First-principles data

Sb3AsS6 (Pmc21, orthorhombic), Cl on the S site (Cl_S)
functional: derived from HSE06, and from the study of a defect (r2SCAN+rVV10, against HSE06's band edges)
E_f(ionized donor, E_F = E_CBM): 0.57 eV